| crystal | system | method | remark | result |
|---|---|---|---|---|
| Si DB with two Si and one O nearest neighbours near the interface of Si(001)/SiO2/HfO2:La | 0.5 Å deep in Si, interface 1, top SiO2/Si(001) interface | HSE06 | one site in one model; this method failed its lab check; includes rebonding | vertical level above valence band of Si (charge -1 to 0) 0.60 eV; relaxation energy after the vertical transition (charge -1 to 0) 0.52 eV; mass-weighted displacement ΔQ between the charge states (0/-1) 6.4 amu^½ Å |
| silicon dangling bond with three oxygen back bonds near the interface between SiO2 and Si(001) (model 4) | 3.8 Å into the a-SiO2 from interface 1 | HSE06 | one site in one model; one charge is only metastable; this method missed its lab check | vertical level above valence band of Si (charge -1 to 0) 0.76 eV; relaxation energy after the vertical transition (charge -1 to 0) 1.33 eV; mass-weighted displacement ΔQ between the charge states (0/-1) 2.5 amu^½ Å |
| V_N near the Si3N4/Si(001) interface | 4.3 Å from interface 2 in a-Si3N4, coordinated by 3 Si | HSE06 | one site in one model; one charge is only metastable; this method missed its lab check | vertical level above valence band of Si (charge -1 to 0) 0.60 eV; relaxation energy after the vertical transition (charge -1 to 0) 0.83 eV; mass-weighted displacement ΔQ between the charge states (0/-1) 1.8 amu^½ Å |
| an O vacancy near the interface of Si4O5N2 on Si(001) | 0.6 Å into the amorphous Si4O5N2 from interface 1, at a site bonded to 2 Si | HSE06 | one site in one model; one charge is only metastable; this method missed its lab check | vertical level above valence band of Si (charge +1 to 0) 0.53 eV; relaxation energy after the vertical transition (charge +1 to 0) 1.15 eV; mass-weighted displacement ΔQ between the charge states (+1/0) 7.2 amu^½ Å |
| a Si vacancy near the interface of HfO2 on Si(001) | 3.1 Å into the Si from interface 1, the upper (001) face of Si against HfO2, at a site bonded to 4 Si | HSE06 | one site in one model; a metastable level; this method missed its lab check; includes rebonding | vertical level above valence band of Si (charge -1 to -2) 1.26 eV; relaxation energy after the vertical transition (charge -1 to -2) 0.32 eV; vertical level above valence band of Si (charge -2 to -1) 0.64 eV; relaxation energy after the vertical transition (charge -2 to -1) 0.30 eV; mass-weighted displacement ΔQ between the charge states (-1/-2) 4.1 amu^½ Å |
| Si dangling bond back-bonded to three Si atoms near the Al2O3/Si(001) interface | 0.9 Å deep in Si, interface 1, top Al2O3/Si(001) interface | HSE06 | one site in one model; this method failed its lab check | vertical level above valence band of Si (charge +1 to 0) 0.37 eV; relaxation energy after the vertical transition (charge +1 to 0) 0.32 eV; mass-weighted displacement ΔQ between the charge states (+1/0) 2.9 amu^½ Å |
| V_N near the Si2N2O/Si(001) interface | 0.4 Å deep on the Si side of interface 2, 3 Si bonds at the site | HSE06 | one site in one model; one charge is only metastable; the carrier is trapped on other atoms nearby; this method missed its lab check; includes rebonding | vertical level above valence band of Si (charge +2 to +1) 0.72 eV; relaxation energy after the vertical transition (charge +2 to +1) 1.09 eV; mass-weighted displacement ΔQ between the charge states (+2/+1) 14.0 amu^½ Å |
| O vacancy near the interfaces of Hf0.5Zr0.5O2 over SiO2 on Si(001) | SiO2 side of interface 1 between the upper Si(001) surface and amorphous SiO2, depth 2.2 Å, site coordinated to 2 Si | HSE06 | one site in one model; one charge is only metastable; not converged with the cell's size; this method missed its lab check; includes rebonding | vertical level above valence band of Si (charge +2 to +1) 1.34 eV; relaxation energy after the vertical transition (charge +2 to +1) 2.30 eV; mass-weighted displacement ΔQ between the charge states (+2/+1) 18.8 amu^½ Å |
| undercoordinated Si atom with three Si neighbours near the interface of an Al2O3/SiO2 stack on Si(001) | 0.5 Å deep in Si, interface 1, top SiO2/Si(001) interface | HSE06 | one site in one model; one charge is only metastable; this method failed its lab check | vertical level above valence band of Si (charge +1 to 0) 0.16 eV; relaxation energy after the vertical transition (charge +1 to 0) 0.33 eV; mass-weighted displacement ΔQ between the charge states (+1/0) 2.9 amu^½ Å |